First-principles data

At the DFT-HSE06 level, lanthanum lithium bismuth antimonide (La3Li3Bi3Sb) (Cc, #9) (remark: doubtful: it includes the strain energy of another functional's geometry) shows an E_mix (ref. La3Li3Bi4 and La3Li3Sb4, both I-43d) of 1.877 meV per atom.